Calculated properties

## chlorine-terminated silicon (100)-(2×1) with singly capped dimer atoms and 1.7 × 10¹⁴ cm⁻² of fluorine in place of chlorine, recoil ejection of F from the surface, F atom 0.44 Å below the topmost atom, with 1 F-Si bond to the surface, recoil along the outward surface normal, 1.18 nm² cell, 0 K
r²SCAN results
F–Si bond length to the surface before the recoil: 1.61 Å
Bader effective charge of the struck fluorine atom before momentum transfer: -0.85 e